Task: estimate the TASK result for C-on-O substitutional defect near the amorphous HfO2/amorphous InGaZnO4 heterointerface (3.7 Å into the amorphous InGaZnO4 from interface 2) (remark: one site in one model; the glass itself may hold the carrier; includes a wider rearrangement of the stack; an unsure charge correction; the same calculation in HSE06 missed its lab check).
Answer: Fermi level above the amorphous InGaZnO4 VBM at which charge states +6 and +4 have equal formation energy 1.83 eV

Q: What does r2SCAN on r2SCAN+rVV10 geometries give for intact adsorbed SiH3(NiPr2) on bare W(110) (coverage 0.88 per nm²) (remark: partly dissociated, with a bond stretched by over 18%; at best metastable, as a reacted form is lower)?
A: The work function after adsorption is 4.09 eV.

Q: What does rev-vdW-DF2 give for CCHCHCC adsorbed on Ir(100)?
A: The net Bader charge of the adsorbate is -0.75 e, the ΔWF on adsorption, 1.19 nm² per adsorbate is -0.60 eV and the highest adsorbate normal-mode frequency (harmonic approximation) is 3060 cm⁻¹.

Task: estimate the r2SCAN+rVV10 result for a top Zr atom (originally bonded to 6 F; already out on the surface, 6.4 Å from its lattice site) carrying 1 Br (the surface has 1 F fewer) on ZrO2(-111) (monoclinic, fluorinated surface, 18.0 F/nm²) (in a rebuilt form of the surface, 1.33 nm² cell) (remark: the surface has many rebuilt forms, and lower ones may exist; the surface is metastable, as it has a lower form).
Answer: Bader charge of the Zr atom 2.71 e, Zr atom outward displacement -0.01 Å, shortest Zr–surface bond length 2.21 Å and number of remaining Zr–surface bonds 3

Q: What does DFT (PBEsol) give for the band of the torsion of OH bonded to Si (2 modes per cell) at the reacting site after the step O-H* + MoCl5 → O-MoCl4* + HCl on (101)-oriented alpha-cristobalite SiO2 with 4.9 Q3 Si-OH surface sites per nm² (1.6 nm² cell) (remark: not checked against measurements; the product may have lower forms; less sure, as it couples to atoms that were held)?
A: The infrared intensity per cell for polarization perpendicular to the surface is 7.1 km/mol.

Q: What does HSE06 at r2SCAN's lattice give for a nearest-neighbor S_C–Ga_Si pair in 4H-silicon carbide (4H polytype, charge +1, Cs symmetry)?
A: The mean separation of the defect's sulfur atom from 3 neighbouring silicon atoms is 2.155 Å.

Task: estimate the HSE06 hybrid DFT result for interstitial Au in wurtzite AlN (P63mc) (charge +1) (remark: rough, as an atom is too loosely held to be harmonic).
Answer: k_stretch(Au–N) for the nearest N 22.5 eV/Å², Au–N stretching force constant for the 2nd nearest N atom 13.1 eV/Å², k_stretch(Au–Al) for the nearest Al 14.6 eV/Å² and Au–Al stretching force constant for the 2nd nearest Al atom 9.5 eV/Å²

Q: What does RPBE ΔSCF on r2SCAN+rVV10 geometries give for an O atom (in C3H7O; bonded to C, and to 3 Ta of the surface) of reacted iPrOH (split into C3H7O (on Ta) and H (on Ta)) on bare Ta(110) slab (coverage 0.81 per nm²) (remark: not checked against measurements; other products may be lower)?
A: The core-level O 1s binding-energy shift (relative to O bonded to H and C in gaseous iPrOH, after adding the adsorbate-free surface's work function) is -1.62 eV.

Task: estimate the TASK on r2SCAN geometries result for Be-substituted SiGe (F-43m, 3.12% Be occupancy on the Ge site, 7.3×10²⁰ cm⁻³) (ordered alloy, periodic array of neutral dopants, at the undoped r2SCAN lattice, no spin-orbit coupling) (remark: the same calculation in HSE06 missed its lab check).
Answer: m*_h,opt 0.326 mₑ and unscreened free-carrier plasma energy 2.49 eV

Task: estimate the DFT (PBEsol) result for a lone Pt adatom at a square-microfaceted A step on Pd(111) (remark: the adatom is metastable, as it's lower once it enters or rearranges the surface).
Answer: distance to the nearest Pd atom at the step's foot 2.56 Å, QTAIM charge at the foot of the step -0.16 e and size of the Hirshfeld local spin moment at the step foot 0.00 μB

Q: What does harmonic transition-state theory on RPBE//rev-vdW-DF2 give for cleavage of SiH2Cl2* into SiH2Cl* + Cl* on a NbSi2(10-12) slab terminated by Si and pre-covered by 7.8 CH3 per nm² (1.53 nm² cell) (remark: the surface itself rearranges; the layer rearranges into a higher form than its reference, and a lower one may exist; may include a further rebuilding of the surface)?
A: The base-10 logarithm of the per-site reverse rate constant in s⁻¹ at 300 °C and unit coverages is 0.8.

Q: What does LAK ΔSCF on r2SCAN geometries give for the metal atom (of those within 4 Å) whose 1s level changes most at interstitial H (charge +1) in amorphous InGaZnO4 (cooled at 3 K/ps) (remark: not checked against measurements; a learned potential made the glass; most sites include a lasting rearrangement of the glass)?
A: The 1σ of the Zn 2p CLS (N = 7 sites with Zn as that atom) is 0.35 eV.

Q: What does harmonic transition-state theory on optB88-vdW//rev-vdW-DF2 give for the reaction Ru(chd)(CO)3* → Ru(cyclo[CH2CHCHCHCHCH])(CO)3* + H* on Ru(10-15) precovered with 5.9 O per nm² (1.69 nm² cell, chd: 1,3-cyclohexadiene) (remark: the same calculation in rev-vdW-DF2 missed its lab check on clean surfaces' barriers; the layer rearranges into a higher form than its reference, and a lower one may exist; the search may have missed a lower arrangement of the layer; may be too fast, as any rise to the separated fragments isn't counted)?
A: The common logarithm of the reaction probability per surface collision from the gas phase at 300 °C, layer blocking not included is 0.0.

Task: estimate the HSE06 ΔSCF result for an O atom (bonded to 2 Si at 1.55 to 1.68 Å with an angle of 146°; 2.4 Å from the defect's centre; 6.4 Å into the amorphous SiO2 from the other interface) at an O vacancy (charge +2; 5.9 Å into the amorphous SiO2 from the interface) in a stack of a-Al2O3-coated a-SiO2 (remark: atoms' shifts narrowly missed their lab check; one small model of the interface).
Answer: E_B(O 1s, with defect) − E_B(O 1s, same atom without defect) 3.35 eV

Task: estimate the ωB97M-V/SMD//B3LYP-D4 with no outer waters result for the [Co(C2HO4)(H2O)5]2+ cation in aqueous media (octahedral, singlet, ligand bound by 1 carboxyl O, protonated at carboxyl O; ligand, in any protonation state: oxalate).
Answer: IAO charge on Co 1.51 e, total IAO charge on the oxalate ligand -0.57 e, mean IAO partial charge on the H₂O ligands 0.21 e and max q_IAO(H) 0.457 e

Q: What does r2SCAN-D4/SMD//B3LYP-D4 with no outer waters give for the aqueous conversion of [Ca(C10H12N2O8)(H2O)2]²⁻ (dodecahedral, singlet, ligand bound by 2 amine N and 4 carboxyl O) to [Ca(C10H12N2O8)(H2O)]²⁻ (pentagonal bipyramidal, singlet, ligand bound by 2 amine N and 4 carboxyl O) (balanced by liquid water; ligand, in any protonation state: ethylenediaminetetraacetate) (remark: not checked against measurements)?
A: The ΔG° at 25 °C is 1.4 kJ/mol.